Calculated properties

Within r²SCAN, the (001) surface of NbZnGa [P4/nmm] (13.6 Å film) is found to have an E<sub>vac</sub> − E<sub>F</sub> of 4.26 eV.
A neutral Al-on-Zr antisite defect (Al<sub>Zr</sub>) in Zr<sub>2</sub>NiAl<sub>8</sub> [P4/mmm, #123] (relative to the pure elements, supercell of 33 atoms) was studied in LDA (remark: doubtful: it includes the strain energy of another functional's geometry), where its E<sub>form</sub> equals 2.32 eV.
Cs<sub>2</sub>InBr<sub>2</sub>Cl<sub>3</sub> [Fmm2, #42] was studied in TPSS (remark: doubtful: it includes the strain energy of another functional's geometry), where its E<sub>mix</sub> (ref. Cs<sub>2</sub>InCl<sub>5</sub> and Cs<sub>2</sub>InBr<sub>5</sub>, both I4mm) equals 2.297 meV/atom.
Within r²SCAN+rVV10, the (001) face of VF<sub>3</sub> [Pnma, #62] (film thickness 7.8 Å) is found to have an electronic density of states near the Fermi level (within about 0.2 eV) of 0.317 states/eV per atom, a spin polarization P close to the Fermi level of 100 % and a maximum site-projected spin moment of 1.923 μB.